{"formula": "amorphous indium-gallium oxide (1:5 In:Ga)", "case": "17 O atoms (those within 4 Å of the defect) at an O vacancy holding one H (charge -1; as H on metal; the missing O was bonded to 1 In and 2 Ga; nearest metals Ga at 1.7 Å, In at 1.9 Å, Ga at 2.1 Å, Ga at 3.1 Å and Ga at 3.6 Å)", "xc": "r2SCAN meta-GGA", "remark": "not checked against measurements; a learned potential made the glass; metals trap two of the electrons, and in HSE06 such forms are almost never as stable as charge +1; without the cell's charged background, about 0.2 eV higher per unit of positive charge", "mean initial-state chemical shift in O 1s binding energy with respect to the same sites in the defect-free host [eV]": -0.13}
{"formula": "magnesia", "case": "N–B defect pair (N_O–B_Mg), charge -1, spin 1/2, about Cs symmetry, nucleus: Mg with 5 O at 2.02 to 2.15 Å, 1 N at 2.09 Å and 1 B at 2.38 Å, 2.38 Å from the atom with the most spin", "xc": "r2SCAN on HSE06 geometries", "remark": "this charge is never the stable one", "e²qQ/h for ²⁵Mg [MHz]": -7.57, "net unpaired spin inside the atomic Voronoi polyhedron [electrons]": 0.009}
{"formula": "elementary step CH3CH(CH3)OH* → CH3CH(CH3)O* + H* on Cl-covered Mo(110) with 8.0 preadsorbed Cl atoms per nm²", "case": "periodic surface cell of 1.12 square nanometres", "xc": "rev-vdW-DF2", "remark": "this method missed its lab check on clean surfaces' barriers; any barrier to entering the layer is left out", "transition-state level on the energy profile, with the gas-phase reactant as zero [eV]": 0.21}
{"formula": "cubic scandium(III) oxide", "case": "F–Al defect pair (F_O–Al_Sc), charge +1, on the Sc site with 6 O at 2.12 Å, atom: Al with 5 O at 1.85 to 1.94 Å and 1 F at 2.29 Å, part of the defect", "xc": "r2SCAN ΔSCF", "remark": "such values missed their lab check, which had only other elements", "Al 2p binding energy minus that of aluminum substituting for scandium in charge state 0 [eV]": 0.40, "initial-state term of ΔEB(Al 2p) (reference: Al on the Sc site, defect charge 0) [eV]": 0.35, "final-state contribution to the Al 2p core-level shift relative to Al on the Sc site in charge state 0 [eV]": 0.05}
{"formula": "zinc-blende SiGe", "case": "S dopant on a Si site (S_Si), an ordered alloy, charge +1, spin 1/2, about Td symmetry, nucleus: Ge with 4 Si at 2.40 to 2.41 Å, 3.83 Å from the atom with the most spin, mean of 12 alike", "xc": "PBEsol on HSE06 geometries", "remark": "the isotropic part lacks core polarization", "isotropic hyperfine coupling A_iso of the ⁷³Ge nucleus [MHz]": -7.41, "anisotropic ⁷³Ge hyperfine coupling constant b (A∥ = a + 2b) [MHz]": -0.29}
{"formula": "substitutionally Nb-doped MgZnO2 (Pmc21), Nb_Zn on 3.12% of the Zn sites, 6.6×10²⁰ cm⁻³", "case": "ordered alloy supercell, periodic charge-neutral doping, pristine r2SCAN lattice constants, SOC not included", "xc": "LAK on r2SCAN geometries", "remark": "the same calculation in HSE06 missed its lab check", "Fermi level position above the VBM [eV]": 3.582, "blue shift of the absorption edge [eV]": 0.732, "optical effective mass of electrons m*_opt [m0]": 0.450, "unscreened plasma energy ħω_p [eV]": 1.42}
{"formula": "monoclinic HfO2", "sg": "P21/c", "case": "Ca on Hf's site next to N on O's site, charge 0, spin 1/2, on the O site with 3 Hf at a mean 2.08 Å, about C1 symmetry, nucleus: Hf with 7 O at 2.07 to 2.24 Å and 1 N at 2.28 Å, 2.28 Å from the atom with the most spin", "xc": "DD-PBE0 on HSE06 geometries", "remark": "the isotropic part lacks core polarization", "A_iso(¹⁷⁷Hf) [MHz]": -9.13, "¹⁷⁷Hf dipolar HFC A_dip (A∥ = A_iso + 2A_dip) [MHz]": -0.37}
{"formula": "α-cristobalite SiO2(101) with 4.9 single silanols per nm²", "case": "band of the bend of OH bonded to Hf and O (the higher in wavenumber of 2 such; one mode per cell) at the reacting site after the step O-HfCl3* + H2O2 → O-HfCl2(OOH)* + HCl (earlier: HfCl4 binds at O-H and loses Cl as HCl), 1.6 nm² cell", "xc": "r2SCAN+rVV10", "remark": "not checked against measurements; the product may have lower forms", "infrared intensity per cell for polarization perpendicular to the surface [km/mol]": 14}
{"formula": "monoclinic gallia", "case": "Ga–N defect pair (Ga_i–N_O), charge +1, spin 1/2, on the O site with 3 Ga at a mean 1.87 Å, about Cs symmetry, nucleus: O with 4 Ga at 1.89 to 2.18 Å, 3.06 Å from the atom with the most spin", "xc": "PBEsol on HSE06 geometries", "remark": "this charge is never the stable one", "¹⁷O Fermi contact term [MHz]": -66.3, "anisotropic ¹⁷O hyperfine coupling constant b (A∥ = a + 2b) [MHz]": -7.16, "electric quadrupole interaction constant eQV_zz/h of O-17 [MHz]": -2.32, "net unpaired spin inside the atomic Voronoi polyhedron [electrons]": 0.054}
{"formula": "hydroxylated (001) face of monoclinic-phase ZrO2 with bridge-bonded OH at an areal density of 7.5 nm⁻²", "case": "band of the Zr-O stretch of O bonded to Mo and Zr (one mode per cell) at the reacting site after the step O-H* + MoO2Cl2 → O-MoO2Cl* + HCl, slab model with a cell area of 1.1 nm²", "xc": "r2SCAN+rVV10", "remark": "such values missed their lab check in r2SCAN+rVV10; the product may have lower forms; less sure, as it couples to atoms that were held", "band position (harmonic approximation) [cm-1]": 412, "harmonic frequency with H replaced by D [cm-1]": 405}
{"formula": "SiH2(NHtBu)2 adsorbed on bare Ta(110)", "case": "coverage 0.81 per nm², intact", "xc": "rev-vdW-DF2", "remark": "the same calculation in r2SCAN+rVV10 missed its lab check; at best metastable, as a reacted form is lower in r2SCAN+rVV10", "E_ads (negative for stable adsorption) [eV]": -3.00}
{"formula": "fluorine loss from adsorbed MoF2 (MoF2* → MoF* + F*) on the Mo/Si-terminated (110) slab of tetragonal MoSi2", "xc": "harmonic transition-state theory on rev-vdW-DF2", "remark": "this method missed its lab check on barriers", "log10 of the rate constant of the forward reaction in s⁻¹ at 200 °C": 5.0, "log10 of the rate constant of the forward reaction in s⁻¹ at 300 °C": 6.4, "log10 of the rate constant of the forward reaction in s⁻¹ at 400 °C": 7.4, "log10 of the reverse rate coefficient in s⁻¹ per surface site at 300 °C, for unit coverages of the reacting species": 8.7}
{"formula": "hexagonal La2O3", "sg": "P-3m1", "case": "Zn on La's site, charge +1, spin 1, about Cs symmetry, nucleus: La with 7 O at 2.34 to 2.80 Å, 2.76 Å from the atom with the most spin, mean of 2 alike", "xc": "HSE06 hybrid DFT", "remark": "a lower, rearranged state exists; the isotropic part lacks core polarization", "isotropic HFCC for lanthanum-139 [MHz]": -7.47, "¹³⁹La dipolar hyperfine term A_dip (A∥ = A_iso + 2A_dip) [MHz]": 0.60}
{"formula": "Si-terminated ZrSi2(021) with one Si atom in the surface plane replaced by S", "case": "cell axes ordered c < a < b", "xc": "rev-vdW-DF2", "S z-coordinate relative to the top atoms of the clean slab (positive towards vacuum) [Å]": -0.14, "S displacement from the ideal lattice site [Å]": 0.14, "nearest-neighbor S–Si distance [Å]": 2.34, "nearest-neighbor S–Zr distance [Å]": 2.75, "Bader net atomic charge Q(S) [e]": -1.17, "max. host atom displacement [Å]": 0.18}
{"formula": "second TS in the neutral hydrolysis of the Si-N linkage of the Si(NH2)2(OH)-NHSiH3 silicon nitride cluster in water", "case": "4 further explicit waters, in pure water, associative path; at this point: 2 H transfers", "xc": "B3LYP-D4/C-PCM", "silicon–nitrogen separation along the bond to the leaving group [Å]": 1.735, "magnitude of the imaginary vibrational frequency [cm-1]": 930}
{"formula": "AlN(0001)-2x2 (N adatoms, otherwise H-covered)", "case": "reaction OH* + H* → H2O(g) (recombinative desorption) at an adatom and the nearest rest atom (N-H and Al-OH), 1.00 nm² simulation cell", "xc": "RPBE//r2SCAN+rVV10", "remark": "r2SCAN+rVV10 missed its lab check on barriers; the saddle may be that of another motion", "activation energy barrier (Ea) [eV]": 2.76}
{"formula": "In-Ga-Zn oxide (amorphous, 1:3:6 metal atomic ratio)", "case": "Zn atom (bonded to 4 O; 2.55 Å from the defect) at interstitial H (charge +1; as a hydroxyl; nearest metals Ga at 2.5 Å, Zn at 2.6 Å, In at 3.0 Å, Zn at 3.0 Å and Zn at 3.1 Å)", "xc": "LAK on r2SCAN geometries", "remark": "such values missed their lab check; a learned potential made the glass; the sign means little, as η is near 1", "electric quadrupole interaction constant C_Q(⁶⁷Zn) [MHz]": -19.4}
{"formula": "tetragonal (P42/nmc) ZrO2 with In on 6.25% of the cation sites and compensating vacancies on 1.56% of the O sites", "case": "clamped to the polar phase's (111) plane at +2% biaxial strain, in its own lowest orientation, one quasi-random Zr30In2O63 cell", "xc": "r2SCAN meta-GGA", "remark": "the same calculation in r2SCAN+rVV10 missed its lab check; the tetragonal cell is distorted, and is tetragonal only on average", "energy relative to the polar orthorhombic Pca2_1 film [meV per formula unit]": 2.6}
{"formula": "amorphous In-Ga-Zn oxide (In:Ga:Zn = 2:3:1)", "case": "O atom (bonded to 4 In; 3.68 Å from the defect) at interstitial H (charge -1; as a hydroxyl; nearest metals In at 2.3 Å, Ga at 2.5 Å, Ga at 2.6 Å, Ga at 2.7 Å and Zn at 3.0 Å)", "xc": "HSE06 on r2SCAN geometries", "remark": "such values missed their lab check; a learned potential made the glass; metals trap two of the electrons, and in HSE06 such forms are almost never as stable as charge +1; includes a lasting rearrangement of the glass", "oxygen-17 quadrupolar coupling C_Q [MHz]": -1.91}
{"formula": "Si(100)-(2×1):F with F–Si–Si–F dimers", "case": "surface F atom (bonded to Si, and to Al of the adsorbate; level with the adsorbate-free surface's top heavy atom) beside intact adsorbed AlMe2(OiPr), adsorbed at a surface density of 0.85 × 10¹⁴ per cm²", "xc": "r2SCAN+rVV10", "remark": "at best metastable, as a reacted form is lower", "F–Si bond length [Å]": 1.75, "length of the F-Al bond to the adsorbed species [Å]": 1.86}
{"formula": "gallium(III) nitride", "case": "F–B defect pair (F_i–B_Ga), charge 0, C1 but nearly Cs symmetry, local vibrational mode: the 2nd highest of 7", "xc": "r2SCAN meta-GGA", "fractional contribution to the mode's kinetic energy from the larger contributor of 2 nitrogen atoms 1.62 Å from the defect's boron": 0.27, "kinetic energy distribution (KED) fraction for the F atom in the defect": 0.22, "proportion of the vibrational mode's kinetic energy carried by an N neighbour 1.62 Å away from the B of the defect (lesser share of 2 such neighbours)": 0.17, "fractional contribution to the kinetic energy of the mode from one nitrogen atom located 1.63 Å from the defect boron": 0.16, "kinetic energy distribution (KED) fraction for the B atom in the defect": 0.08, "fractional contribution to the kinetic energy of the mode from one nitrogen atom located 2.00 Å from the defect fluorine": 0.04}
{"formula": "V_O in an Mo(110)/m-HfO2(010)/Mo(110) stack", "case": "interface #2, 9.1 Å from the electrode's outermost atomic layer, in the monoclinic phase of HfO2, CN = 4 (Hf), 9.4×10¹³/cm²", "xc": "LAK", "remark": "one site in one model; not checked against measurements", "formation energy with the electron reservoir at the electrode Fermi level and O2 molecules as the atomic reservoir [eV]": 6.69, "gettering energy of this site's O into interior interstitial sites of the electrode (negative = favorable) [eV]": 6.08, "segregation energy of this site's O to the nearer interface (negative = segregation favored) [eV]": 1.76}
{"formula": "amorphous indium-gallium oxide (1:1 In:Ga)", "case": "In atom (neighbours O at 2.11, 2.14, 2.19, 2.24, 2.27 and 2.40 Å; nearest metal Ga at 2.93 Å; 4.45 Å from the defect) at an O vacancy holding one H (charge 0; as H on metal; the missing O was bonded to 1 In and 2 Ga; nearest metals In at 2.1 Å, Ga at 2.1 Å, Ga at 2.2 Å, Ga at 3.1 Å and In at 3.4 Å)", "xc": "LAK on r2SCAN geometries", "remark": "a learned potential made the glass; this form is never the stable one in HSE06", "s-projected atomic spin population (PAW sphere) [electrons]": 0.003, "p-orbital spin population in the atom's PAW sphere [electrons]": 0.002, "atomic d spin population ρd within the PAW radius [electrons]": 0.000}
{"formula": "cubic diamond (carbon)", "case": "substitutional Pt dopant (Pt_C), charge -1, spin 3/2, about Td symmetry, nucleus: C with 4 C at 1.54 Å, 4.62 Å from the atom with the most spin, mean of 4 alike", "xc": "r2SCAN on HSE06 geometries", "remark": "in a test radical the isotropic part was over 25% off the all-electron value", "¹³C Fermi contact term a [MHz]": 3.02, "b(¹³C) (where A∥ = a + 2b) [MHz]": 0.12}